Calculated properties

e⁻ + AsH2(hmds) → AsH2 + hmds⁻ (gas-phase DEA), hmds: bis(trimethylsilyl)amido
functional: B2GP-PLYP-D3(BJ)//ωB97X-D3(BJ)
remark: not checked against measurements
thermochemical threshold energy at 0 K: 0.38 eV

the gas-phase dissociative ionization e⁻ + BMe2(hfac) → BMe(hfac)⁺ + CH3 + 2 e⁻, hfac: hexafluoroacetylacetonato
functional: r2SCAN-D4//ωB97X-D3(BJ)
remark: not checked against measurements
thermochemical threshold energy at 0 K: 9.10 eV

gas-phase dissociative electron attachment e⁻ + LaPhCl2 → LaCl2 + Ph⁻
functional: B2GP-PLYP-D3(BJ)//ωB97X-D3(BJ)
remark: not checked against measurements
thermochemical threshold energy at 0 K: 2.36 eV

gas-phase dissociative electron attachment e⁻ + Cu(nacnac)(N2) → Cu(N2) + nacnac⁻, nacnac: N,N'-dimethyl-2,4-pentanediiminato
functional: PBE0-D3(BJ)//ωB97X-D3(BJ)
remark: not checked against measurements; a ligand is only loosely held, with no true bond
thermochemical threshold energy at 0 K: 2.36 eV

gas-phase dissociative ionization e⁻ + LaCp2H → LaCpH + Cp⁺ + 2 e⁻
functional: PBE0-D3(BJ)//ωB97X-D3(BJ)
remark: not checked against measurements
thermochemical threshold energy at 0 K: 12.46 eV

dissociative electron capture by gaseous PH2(NiPr2) to give PH(NiPr2) + H⁻
functional: CCSD(T)//ωB97X-D3(BJ)
remark: not checked against measurements
thermochemical threshold energy at 0 K: 2.35 eV

the gas-phase dissociative electron attachment e⁻ + Si(SiMe3)F3 → SiF3⁻ + SiMe3
functional: CCSD(T)//ωB97X-D3(BJ)
remark: not checked against measurements
thermochemical threshold energy at 0 K: 1.38 eV

gas-phase dissociative ionization e⁻ + Te(NH2)(NHtBu) → Te(NHtBu)⁺ + NH2 + 2 e⁻
functional: B2GP-PLYP-D3(BJ)//ωB97X-D3(BJ)
remark: not checked against measurements; a ground state's spin is unsure
thermochemical threshold energy at 0 K: 9.61 eV

gas-phase dissociative electron attachment e⁻ + GeH(OMe)3 → GeH(OMe)2 + OCH3⁻
functional: CCSD(T)//ωB97X-D3(BJ)
remark: not checked against measurements
thermochemical threshold energy at 0 K: 2.52 eV

the gas-phase ion-pair formation e⁻ + SeH(OSiMe3) → Se(OSiMe3)⁺ + H⁻ + e⁻
functional: PBE0-D3(BJ)//ωB97X-D3(BJ)
remark: not checked against measurements
thermochemical threshold energy at 0 K: 10.26 eV

gas-phase dissociative electron attachment e⁻ + Ti(OMe)4(NHMe2) → Ti(OMe)3(NHMe2)⁻ + OCH3
functional: r2SCAN-D4//ωB97X-D3(BJ)
remark: not checked against measurements; a ground state's spin is unsure
thermochemical threshold energy at 0 K: 4.31 eV

gas-phase dissociative electron attachment e⁻ + Sb(NMe2)3 → Sb(NMe2)2 + NMe2⁻
functional: CCSD(T)//ωB97X-D3(BJ)
remark: not checked against measurements
thermochemical threshold energy at 0 K: 1.92 eV